Calculated properties

## FeHoO3 (space group Pnma)
r²SCAN+rVV10 results
electrons' distance to the next band at their edge: 0.11 eV
holes' least distance to the next band, among the states near their edge: 0.00 eV
hole mass in the lightest direction: 2.09 mₑ
hole mass in the heaviest direction: 2.52 mₑ
distance from the holes' edge to the other spin's: 0.00 eV
holes' distance to the next band at their edge: 0.07 eV

## Be3O4Sr (space group P-62c)
r²SCAN+rVV10 results
electrons' distance to the next band at their edge: 0.68 eV
holes' least distance to the next band, among the states near their edge: 0.00 eV
hole mass in the lightest direction: 1.14 mₑ
hole mass in the heaviest direction: 3.10 mₑ
distance from the holes' edge to the other spin's: 0.00 eV
holes' distance to the next band at their edge: 0.00 eV

## ilmenite-type O3SnZn
r²SCAN+rVV10 results
electrons' distance to the next band at their edge: 4.06 eV
holes' least distance to the next band, among the states near their edge: 0.00 eV
hole mass in the lightest direction: 2.24 mₑ
hole mass in the heaviest direction: 4.59 mₑ
distance from the holes' edge to the other spin's: 0.00 eV
holes' distance to the next band at their edge: 0.37 eV

## SnB2O3F2 (space group P31m)
r²SCAN+rVV10 results
electrons' distance to the next band at their edge: 1.42 eV
holes' least distance to the next band, among the states near their edge: 1.65 eV
hole mass in the lightest direction: 1.04 mₑ
hole mass in the heaviest direction: 2.61 mₑ
distance from the holes' edge to the other spin's: 0.00 eV
holes' distance to the next band at their edge: 1.91 eV